Simulation summary

rhombohedral AuSn2 [R-3m], [11-20]–[0001] shear strain: +2.25% by PBEsol -> electronic DOS in a window of about ±0.2 eV centered on the Fermi energy 0.500 states/eV per atom, Fermi velocity averaged over the Fermi surface 9.487 10⁵ m/s, ΔE vs. the undeformed cell 0.518 meV per atom, τ 0.252 GPa
orthorhombic germanium monoselenide (GeSe) [Cmcm], at the lattice parameters of GeTe by r2SCAN+rVV10 -> electronic DOS in a window of about ±0.2 eV centered on the Fermi energy 0.107 states/eV per atom
D022 Pd3In, biaxially strained by +2% in the (110) plane by LDA -> electronic DOS in a window of about ±0.2 eV centered on the Fermi energy 0.480 states/eV per atom, Fermi velocity averaged over the Fermi surface 5.619 10⁵ m/s, ΔE vs. the undeformed cell 8.856 meV per atom, direction-averaged in-plane stress σip (positive for tension) 4.635 GPa
Nb2TiMo4 [R3m] by PBEsol -> electronic DOS in a window of about ±0.2 eV centered on the Fermi energy 0.748 states/eV per atom, Voigt–Reuss–Hill shear modulus 77.69 GPa, VRH-averaged elastic modulus E 208.9 GPa, C11 317.2 GPa, C12 175.4 GPa, C13 181.3 GPa
cubic Sc3Al [Pm-3m] by LDA -> electronic DOS in a window of about ±0.2 eV centered on the Fermi energy 1.332 states/eV per atom, Fermi velocity averaged over the Fermi surface 2.390 10⁵ m/s
hexagonal CaZnGe [P63/mmc] by optB88-vdW -> electronic DOS in a window of about ±0.2 eV centered on the Fermi energy 0.197 states/eV per atom
tetragonal MoMnFeAl [P4mm] by HSE06 -> electronic DOS in a window of about ±0.2 eV centered on the Fermi energy 0.211 states/eV per atom, Fermi velocity averaged over the Fermi surface 4.048 10⁵ m/s
trigonal Ru2Al3 [P-3m1] by r2SCAN -> electronic DOS in a window of about ±0.2 eV centered on the Fermi energy 0.348 states/eV per atom
trigonal MgTiCu2Ga2 [P-3m1], at the lattice parameters of MgScCu2Ga2 by r2SCAN+D3(BJ)-ATM+SOC -> electronic DOS in a window of about ±0.2 eV centered on the Fermi energy 0.325 states/eV per atom
SrLaAg2Sn2 [P-3m1] by vdW-DF-cx -> electronic DOS in a window of about ±0.2 eV centered on the Fermi energy 0.468 states/eV per atom
rhombohedral Y2RuCo3 [R-3m], at the lattice parameters of Sc2RuCo3 by PBEsol -> electronic DOS in a window of about ±0.2 eV centered on the Fermi energy 1.103 states/eV per atom, spin polarization P close to the Fermi level -12.50 %, maximum local spin moment 0.258 μB
orthorhombic IrAl7 [Pmmm] by r2SCAN+SOC -> electronic DOS in a window of about ±0.2 eV centered on the Fermi energy 0.272 states/eV per atom
In2Al3AsBi4 [R3m] by LDA -> electronic DOS in a window of about ±0.2 eV centered on the Fermi energy 0.063 states/eV per atom
cubic MgYAuGa [F-43m], ε_[110] = -1%, uniaxial by LDA (remark: doubtful) -> electronic DOS in a window of about ±0.2 eV centered on the Fermi energy 0.325 states/eV per atom, Fermi velocity averaged over the Fermi surface 8.366 10⁵ m/s
Lu2AsBi [R-3m], +1.2% biaxial strain in the (0001) plane by HISS -> electronic DOS in a window of about ±0.2 eV centered on the Fermi energy 0.088 states/eV per atom, ΔE vs. the undeformed cell 2.885 meV per atom, direction-averaged in-plane stress σip (positive for tension) 1.506 GPa
BaZnAl3 [I4mm] by PBEsol -> electronic DOS in a window of about ±0.2 eV centered on the Fermi energy 0.340 states/eV per atom, Voigt–Reuss–Hill shear modulus 41.24 GPa, VRH-averaged elastic modulus E 99.74 GPa, C11 104.3 GPa, C12 20.53 GPa, C13 43.76 GPa
rhombohedral Mn2GaB6 [R-3m], at the lattice parameters of Al2GaB6 by vdW-DF-cx+SOC -> electronic DOS in a window of about ±0.2 eV centered on the Fermi energy 0.416 states/eV per atom, maximum local spin moment 2.654 μB, maximum absolute site-resolved orbital moment m_orb 0.012 μB
ScHf4Ti [Amm2], +2.4% biaxial strain in the (100) plane by TM -> electronic DOS in a window of about ±0.2 eV centered on the Fermi energy 0.739 states/eV per atom, ΔE vs. the undeformed cell 14.48 meV per atom, direction-averaged in-plane stress σip (positive for tension) 4.641 GPa
trigonal V2SSeTe2 [P3m1] by rVV10+SOC -> electronic DOS in a window of about ±0.2 eV centered on the Fermi energy 0.798 states/eV per atom, maximum local spin moment 1.254 μB, maximum absolute site-resolved orbital moment m_orb 0.026 μB
rhombohedral SrMgCuZn [R3m] by r2SCAN+SOC -> electronic DOS in a window of about ±0.2 eV centered on the Fermi energy 0.489 states/eV per atom, Fermi velocity averaged over the Fermi surface 6.601 10⁵ m/s
tetragonal Ta2Ti2GeSi [P4mm] by r2SCAN -> electronic DOS in a window of about ±0.2 eV centered on the Fermi energy 0.519 states/eV per atom
trigonal MgLaNi2P2 [P-3m1] by HSEsol -> electronic DOS in a window of about ±0.2 eV centered on the Fermi energy 0.325 states/eV per atom
orthorhombic YScNi2Al4 [Amm2] by WC -> electronic DOS in a window of about ±0.2 eV centered on the Fermi energy 0.476 states/eV per atom
monoclinic Sr2HfZrP4 [P2/m] by BLYP -> electronic DOS in a window of about ±0.2 eV centered on the Fermi energy 0.123 states/eV per atom
Mg2NbPd3 [P4/mmm], +1% biaxial strain in the (100) plane by PBEsol -> electronic DOS in a window of about ±0.2 eV centered on the Fermi energy 0.432 states/eV per atom, ΔE vs. the undeformed cell 2.463 meV per atom, direction-averaged in-plane stress σip (positive for tension) 2.356 GPa
rhombohedral FeSnF6 [R-3] by MS-PBEl (remark: doubtful: the run may have ended in a false, metastable or unconverged electronic or spin state) -> electronic DOS in a window of about ±0.2 eV centered on the Fermi energy 0.633 states/eV per atom, spin polarization P close to the Fermi level -99.80 %
hexagonal molybdenum monophosphide (MoP) [P-6m2] by rSCAN -> electronic DOS in a window of about ±0.2 eV centered on the Fermi energy 0.383 states/eV per atom, Fermi velocity averaged over the Fermi surface 6.315 10⁵ m/s
MoN [P63/mmc], +2.4% biaxial strain in the (11-20) plane, other dimensions held by PBEsol -> electronic DOS in a window of about ±0.2 eV centered on the Fermi energy 0.410 states/eV per atom, ΔE vs. the undeformed cell 31.82 meV per atom, direction-averaged in-plane stress σip (positive for tension) 20.39 GPa
trigonal PtPd2 [P-3m1], biaxially strained by +3% in the (0001) plane by M11-L -> electronic DOS in a window of about ±0.2 eV centered on the Fermi energy 1.555 states/eV per atom, Fermi velocity averaged over the Fermi surface 2.915 10⁵ m/s
rhombohedral ScNbP2 [R-3m], at the lattice parameters of ScZrP2 by HSE06 -> electronic DOS in a window of about ±0.2 eV centered on the Fermi energy 0.336 states/eV per atom, Fermi velocity averaged over the Fermi surface 5.370 10⁵ m/s
rhombohedral BaPd2Sb [R-3m] by BEEF-vdW -> electronic DOS in a window of about ±0.2 eV centered on the Fermi energy 0.541 states/eV per atom, Fermi velocity averaged over the Fermi surface 4.955 10⁵ m/s
tetragonal Au4Sc [I4/m] by HSE06 -> electronic DOS in a window of about ±0.2 eV centered on the Fermi energy 0.231 states/eV per atom